[r2SCAN] β-MoO4Zn: net moment = 0.00 μB/atom
[r2SCAN] CuHgTe2 (I-42d): shear modulus = 11 GPa, Young's modulus = 32 GPa
[r2SCAN+rVV10] Mg2TeSe (R3m), interstitial Cu: change of the cell's net moment with one Cu atom added = 0.00 μB
[r2SCAN] Sc2SeS (R3m): elongation of the equilibrium shape = 1, flatness of the equilibrium shape = 1.03, mean surface energy of the equilibrium shape = 0.866 J/m², formation energy of a 5 nm particle = -1.838 eV per atom, sphericity of the equilibrium shape = 0.88